We ran r²SCAN+rVV10 on Sn(100) [I4$_{1}$/amd]/PrMg(100) [Pm$\bar{3}$m] and found that its W$_{sep}$ is 2.09 J/m^2, its shortest interatomic distance across the interface is 2.86 Å and its contact potential difference is 1.54 eV.
We ran r²SCAN+rVV10 on Al$_{2}$O$_{3}$(01$\bar{1}$2) [R$\bar{3}$c]/BeSiN$_{2}$(010) [Pna2$_{1}$] and found that its W$_{sep}$ is 3.45 J/m^2, its shortest interatomic distance across the interface is 1.68 Å and its interface dipole (ID) is -1.15 eV.
We ran r²SCAN+rVV10 on Te(10$\bar{1}$0) [P3$_{1}$21]/AlAs(100) [F$\bar{4}$3m] and found that its W$_{sep}$ is 1.34 J/m^2, its shortest interatomic distance across the interface is 2.56 Å and its interface dipole (ID) is -1.09 eV.
When P63/mmc Zr2InN(0001) on Fm-3m Cu(111), fit 2 is calculated with r²SCAN+rVV10, the W$_{sep}$ is 4.10 J/m^2, the shortest interatomic distance across the interface is 2.57 Å and the contact potential difference is -0.350 eV.
We ran r²SCAN+rVV10 on Nb(110) [Im$\bar{3}$m]/MgNb$_{2}$O$_{6}$(100) [Pbcn] (remark: this method failed a lab check: work of separation) and found that its W$_{sep}$ is 2.57 J/m^2.
We ran r²SCAN+rVV10 on Nd(0001) [P6$_{3}$/mmc]/RbTmS$_{2}$(10$\bar{1}$4) [R$\bar{3}$m] (remark: this method failed a lab check: work of separation) and found that its W$_{sep}$ is 0.862 J/m^2.
When MgTiO$_{3}$(0001) [R$\bar{3}$]/MoSe$_{2}$(0001) [P6$_{3}$/mmc] is calculated with r²SCAN+rVV10, the W$_{sep}$ is 0.421 J/m^2, the shortest interatomic distance across the interface is 2.85 Å and the interface dipole (ID) is 0.259 eV.
We ran r²SCAN+rVV10 on Zr(10$\bar{1}$0) [P6$_{3}$/mmc]/Ti$_{5}$Si$_{3}$(10$\bar{1}$0) [P6$_{3}$/mcm], lattice match 3 and found that its W$_{sep}$ is 3.73 J/m^2, its shortest interatomic distance across the interface is 2.57 Å and its contact potential difference is 0.124 eV.
When Sr$_{2}$PdO$_{3}$(001) [Immm]/GdTaO$_{4}$(010) [P2/c] is calculated with r²SCAN+rVV10, the W$_{sep}$ is 0.741 J/m^2, the shortest interatomic distance across the interface is 2.56 Å and the interface dipole (ID) is -0.752 eV.
We ran r²SCAN+rVV10 on TaSi$_{2}$(10$\bar{1}$0) [P6$_{4}$22]/GaAs(110) [F$\bar{4}$3m] (remark: this method failed a lab check: work of separation) and found that its W$_{sep}$ is 1.75 J/m^2.
We ran r²SCAN+rVV10 on R-3m KLaO2(10-14) on Fm-3m CaS(100) and found that its W$_{sep}$ is 0.462 J/m^2, its shortest interatomic distance across the interface is 2.27 Å and its interface dipole (ID) is -0.943 eV.
When HfB$_{12}$(110) [Fm$\bar{3}$m]/Si$_{2}$N$_{2}$O(110) [Cmc2$_{1}$] is calculated with r²SCAN+rVV10 (remark: this method failed a lab check: work of separation), the W$_{sep}$ is 2.88 J/m^2.
When P42/mnm GeO2(100) on Cmce LaOS(201) is calculated with r²SCAN+rVV10, the W$_{sep}$ is 1.10 J/m^2, the shortest interatomic distance across the interface is 1.82 Å and the interface dipole (ID) is 2.32 eV.
We ran r²SCAN+rVV10 on NbSe$_{2}$(0001) [P6$_{3}$/mmc]/InP(110) [F$\bar{4}$3m] (remark: this method failed a lab check: work of separation) and found that its W$_{sep}$ is 0.345 J/m^2.
When TmIn$_{3}$(111) [Pm$\bar{3}$m]/NiBr$_{2}$(0001) [R$\bar{3}$m] is calculated with r²SCAN+rVV10 (remark: this method failed a lab check: work of separation), the W$_{sep}$ is 0.496 J/m^2.
We ran r²SCAN+rVV10 on SrBiO$_{3}$(011) [P2$_{1}$/c]/4H SiC(10$\bar{1}$0) and found that its W$_{sep}$ is 3.18 J/m^2, its shortest interatomic distance across the interface is 1.36 Å and its interface dipole (ID) is -1.58 eV.